First-principles data

When Cd₂TeSe (R3m, rhombohedral) is calculated with HSE06+D3, the volume is 31 Å³/atom. When NbTe₄Br (C2/c, monoclinic) is calculated with r²SCAN+rVV10, the volume is 31 Å³/atom.